First-principles data

the reaction iPr-amd* + CH3OH* → HiPr-amd* + CH3O* on Co(0001), HiPr-amd: N,N'-diisopropylacetamidine, iPr-amd: N,N'-diisopropylacetamidinate / rev-vdW-DF2 (remark: this method missed its lab check) / transition-state energy relative to the separately adsorbed reactants: 0.39 eV
reaction Mo((CH3)3CN)* + O* → Mo(CH3C(CH2)(CH3)N)* + OH* on Mo(111) / rev-vdW-DF2 (remark: this method missed its lab check) / transition-state energy relative to the separately adsorbed reactants: 1.10 eV
the reaction NH3* + Cl* → NH2* + HCl* on Si-terminated NiSi2(111) / RPBE//rev-vdW-DF2 (remark: a lower minimum lies just before the saddle; the top lies below the separated reactants or products) / transition-state energy relative to the separately adsorbed reactants: 0.96 eV
reaction CH3C(CH)CHC(CH2)CH3* + O* → CH3C(C)CHC(CH2)CH3* + OH* on the Ru(0001) surface / r²SCAN+rVV10//rev-vdW-DF2 (remark: the same calculation in rev-vdW-DF2 missed its lab check) / transition-state energy relative to the separately adsorbed reactants: 1.53 eV
reaction CH3N(CH)CH3* + O* → CH3N(C)CH3* + OH* on the W(110) surface / optB88-vdW//rev-vdW-DF2 (remark: the same calculation in rev-vdW-DF2 missed its lab check) / transition-state energy relative to the separately adsorbed reactants: 1.23 eV
reaction Ir(CH2CHCH2)2* + O* → Ir(CH2CHCH2)(CH2CCH2)* + OH* on the Ir(111) surface / RPBE//rev-vdW-DF2 (remark: the barrier may be far too high, as the path may not begin at the reactant's lowest pose) / transition-state energy relative to the separately adsorbed reactants: 1.40 eV
Langmuir–Hinshelwood step NbI* + H* → Nb* + HI* on Si-terminated NbSi2(10-12) / RPBE//rev-vdW-DF2 (remark: the top lies below the separated reactants or products) / transition-state energy relative to the separately adsorbed reactants: 2.41 eV
surface reaction RhCl3(ads) + AlCl2(ads) → AlCl3(ads) + RhCl2(ads) on Al/Rh-terminated RhAl(110) / r²SCAN+rVV10//rev-vdW-DF2 (remark: the same calculation in rev-vdW-DF2 missed its lab check; the path may rise further; only an estimate, as no saddle converged) / transition-state energy relative to the separately adsorbed reactants: 0.39 eV
reaction CH2CH* + O* → CH2C* + OH* on the Rh(211) surface / rev-vdW-DF2 (remark: this method missed its lab check) / transition-state energy relative to the separately adsorbed reactants: 0.86 eV
reaction TiF4* + Si* → TiF3* + SiF* on Si-terminated C49-TiSi2(021) (axes a < c < b) / r²SCAN+rVV10//rev-vdW-DF2 (remark: the same calculation in rev-vdW-DF2 missed its lab check; DFT didn't follow the whole path) / transition-state energy relative to the separately adsorbed reactants: 0.20 eV
step in which adsorbed Al(C2H5)2 and adsorbed TiCl4 react to give adsorbed Al(C2H5)2Cl and adsorbed TiCl3 on Al-terminated Al3Ti(110) / optB88-vdW//rev-vdW-DF2 (remark: the same calculation in rev-vdW-DF2 missed its lab check) / transition-state energy relative to the separately adsorbed reactants: 0.50 eV
step in which adsorbed Ta(CH3)3Cl2 and adsorbed Al(CH3)3 react to give adsorbed Al(CH3)3Cl and adsorbed Ta(CH3)3Cl on Al-terminated Al3Ta(110) / optB88-vdW//rev-vdW-DF2 (remark: the same calculation in rev-vdW-DF2 missed its lab check; an adsorbed state has a lower form, perhaps behind a barrier; DFT didn't follow the whole path) / transition-state energy relative to the separately adsorbed reactants: 0.34 eV